| compound | symmetry | case | theory | result |
|---|---|---|---|---|
| MnCo3Ni3 | P63/m | - | PBEsol | formation energy 0.00 eV atom⁻¹ |
| trigonal PbMn2Cl6 (11-20) | P-31m, #162 | film 12.9 angstroms in thickness | PBEsol | magnetization M 1.11 Bohr magnetons per atom |